Q: What does PBEsol ΔSCF on r²SCAN+rVV10 geometries give for a C atom (bonded to O and 2 C, and to O of the surface) of intact adsorbed hexafluoroacetylacetone (enol) on amorphous InGaZnO4 with 6.9 OH per nm² (coverage 0.86 per nm²) (remark: not checked against measurements; one small patch, and a learned potential made the glass; the surface is metastable, as it has a lower form; at best metastable, as a reacted form is lower; a bond of the surface opens)?
A: The BE(C 1s) minus that of C bonded to O and 2 C in H(hfac) gas with non-H neighbors at 1.23, 1.43 and 1.54 Å is -0.96 eV.

Q: What does RPBE-D3//r²SCAN+rVV10 give for GeBr4 adsorbed on α-cristobalite SiO2(101) with 4.9 single silanols per nm² (coverage 0.61 per nm², intact) (remark: the same calculation in r2SCAN+rVV10 missed its lab check)?
A: The binding energy to the surface (negative if bound) is -0.48 eV.